## gaseous Al(C5Me5)Me2, name: dimethyl(pentamethylcyclopentadienyl)aluminium
binary-encounter-Bethe (BEB) theory on G0W0 levels//ωB97X-D3(BJ) results
remark: not checked against measurements
electron-impact ionisation rate coefficient for Maxwellian electrons at kT = 2 eV: 1.5e-15 m³/s
electron-impact ionisation rate coefficient for Maxwellian electrons at kT = 3 eV: 9.6e-15 m³/s
electron-impact ionisation rate coefficient for Maxwellian electrons at kT = 5 eV: 5.6e-14 m³/s
electron-impact ionisation rate coefficient for Maxwellian electrons at kT = 10 eV: 2.7e-13 m³/s

## single W adatom on a coherently strained Ag bilayer on a substrate of Pt(111)
transition-state theory on PBEsol results
remark: not checked against measurements; the added element's arrangement is assumed; only a scale, as the barrier is under 3 kT
rate constant k_hop(25 °C) per path, easiest direction: 4.9e+11 s⁻¹
rate constant k_hop(100 °C) per path, easiest direction: 6e+11 s⁻¹
rate constant k_hop(250 °C) per path, easiest direction: 7.6e+11 s⁻¹
rate constant k_hop(400 °C) per path, easiest direction: 8.6e+11 s⁻¹

## interstitial O near the interface of amorphous Al2O3 on amorphous InGaZnO4, 3.0 Å into the amorphous InGaZnO4 from interface 2, bonded to 1 In + 1 O + 1 Zn at charge 0, bonded to 1 Al + 2 In + 1 Zn at charge -2
HSE06 results
remark: one site in one model; its depth differs with its charge
integrated spin density in charge state -2: 0.00 Bohr magnetons
shortest bond length of the O atom, to Al, charge state -2: 1.900 Å
IAO charge of the O atom, charge state -2: -0.98 e

## wurtzite GaN in P63mc, Mg on Ga's site next to Zn on Ga's site, charge 0, spin 1, about Cs symmetry, nucleus: N with 3 Ga at 1.92 to 1.94 Å and 1 Zn at 2.01 Å, 3.22 Å from the atom with the most spin, mean of 2 alike
r2SCAN on HSE06 geometries results
remark: probably depends on the cell's size
Voronoi spin population of the atom: 0.137 electrons

## surface reaction Si(CH₃)₂* → SiCH₃* + CH₃* on η2 CuAl(001) (Al/Cu termination, b < c < a setting)
rev-vdW-DF2 results
stretched Si-C bond length in the TS geometry (bond breaking): 2.41 Å
ν_imag of the transition state (magnitude, slab frozen): 214 1/cm
net atomic Bader charges summed over the adsorbate in the transition state: -1.07 e
zero-point energy correction to the forward activation energy: -0.04 eV

## c-BN, vanadium replacing B, M_tot = 1 μ_B at q = +1, M_tot = 2 μ_B at q = 0
HSE06 results
remark: such values missed their lab check
reorganisation energy λ for q = +1, starting at the q = 0 equilibrium geometry: 0.51 eV
Huang–Rhys factor for lattice relaxation after the charge-state change 0 → +1, evaluated in charge state +1: 4.3
ħω_eff, charge state q = +1, along the +1/0 configuration coordinate: 106 meV
reorganisation energy λ for q = 0, starting at the q = +1 equilibrium geometry: 0.54 eV
Huang–Rhys factor for lattice relaxation after the charge-state change +1 → 0, evaluated in charge state 0: 4.4
ħω_eff, charge state q = 0, along the +1/0 configuration coordinate: 110 meV

## reaction AlH3(N(CH3)3)* → AlH3* + N(CH3)3* on Al-terminated γ-TiAl(110) precovered with 6.6 I per nm², surface cell area 1.37 nm²
optB88-vdW//rev-vdW-DF2 results
remark: the same calculation in rev-vdW-DF2 missed its lab check on clean surfaces' barriers; the surface itself rearranges; the layer rearranges into a higher form than its reference, and a lower one may exist; may include a further rebuilding of the surface; any barrier to entering the layer is left out; no saddle, and the path may rise further
maximum energy along the proposed reaction path, relative to the gas-phase reactant: 0.21 eV

## B diffusion along the coincidence interface of Rh(111) with β-Si3N4(0001), matched at 25:3 surface cells, rotated by 30°, Si3N4 strained by 2% and 2%
r2SCAN results
remark: this method missed its lab check; an idealized interface
activation energy for diffusion along [1̄01] (including any defect formation energy): 1.40 eV
activation energy for diffusion along [12̄1] (including any defect formation energy): 1.40 eV
activation energy difference relative to bulk diffusion, along the easiest direction: -0.77 eV
Qgb − Qv + E_seg (minimum over directions, E_seg < 0 for segregation): -1.65 eV

## antipolar Pbca-HfO₂ with 6.25% of the host cations replaced by lanthanum and 6.25% by tantalum, epitaxial constraint: polar phase (001), biaxial strain 0%, orientation of lowest energy for this phase, 1 SQS, Hf₂₈La₂Ta₂O₆₄
HSE06 on r2SCAN+rVV10 geometries results
remark: not checked against measurements
energy difference from the polar Pca2_1 film, E − E_film(Pca2_1): -9.1 meV per formula unit

## Ti(CH3NCH2)(N(CH3)2)3 adsorbed on Si/Ti-terminated C54-TiSi2(131) (axes a < b < c)
r2SCAN+rVV10//rev-vdW-DF2 results
remark: the same calculation in rev-vdW-DF2 missed its lab check
E_f (vs. Ti(s), CH₄(g), NH₃(g), H₂(g)): 3.55 eV

## hydroxylated bixbyite In2O3(111), with 3.4 bridging OH per nm², reaction O-InCl2* + H2O → O-InCl(OH)* + HCl (co-reactant's ligand exchange; following O-H* + InCl3 → O-InCl2* + HCl; the grafted In is bonded to one O and one OH of the surface), 1.78 nm² cell
transition-state theory on HSE06-D3(BJ)//r2SCAN+rVV10 results
remark: r2SCAN+rVV10 missed its lab check on barriers; a higher saddle may lie on the way; the products lie above the transition state; the saddle may be that of another motion
log rate (base 10, s⁻¹ per free site) with the gas at 1 Torr as the initial state, at 200 °C: -3.5
log rate (base 10, s⁻¹ per free site) with the gas at 1 Torr as the initial state, at 300 °C: -2.3
log rate (base 10, s⁻¹ per free site) with the gas at 1 Torr as the initial state, at 400 °C: -1.4
log10 of the rate constant in s⁻¹ from the adsorbed state at 100 °C: -7.4
log10 of the rate constant in s⁻¹ from the adsorbed state at 200 °C: -2.8
log10 of the rate constant in s⁻¹ from the adsorbed state at 300 °C: 0.3

## non-crystalline In-Zn oxide of metal composition In:Zn = 5:1, O atom (bonded to 3 In; 3.06 Å from the defect) at interstitial H (charge +1; as a hydroxyl; nearest metals Zn at 2.4 Å, In at 2.6 Å, In at 2.7 Å, In at 2.8 Å and Zn at 2.8 Å)
r2SCAN results
remark: such values missed their lab check; a learned potential made the glass; the sign means little, as η is near 1
oxygen-17 quadrupolar coupling C_Q: 2.90 MHz
quadrupolar asymmetry parameter ηQ: 0.93